Computed values

## cubic Zr6PdZn (space group Pm-3)
r2SCAN meta-GGA results
colour CIELAB (L*): 86
colour CIELAB (a*): 2
colour CIELAB (b*): 5
colour CIELAB (C*): 5

## monoclinic RhPt2Cu8 (space group C2/m)
r2SCAN meta-GGA results
resistivity times mean free path along worst axis: 19.8 ×10⁻¹⁶ Ω m²

## triclinic C14H8N4S6 (space group P-1)
r2SCAN+rVV10 shifted to the HSE06 gap results
refractive index at long wavelengths: 2.01
electronic permittivity: 4.03
refractive index at 589 nm: 2.04
birefringence at long wavelengths: 0.475
birefringence at 589 nm: 0.580
onset of direct absorption at 1 per μm: 1.28 eV

## Fe2CrO4 (space group P41)
r2SCAN+U results
other spins edge below the valence band top: 0.70 eV
other spins edge above the conduction band bottom: 1.05 eV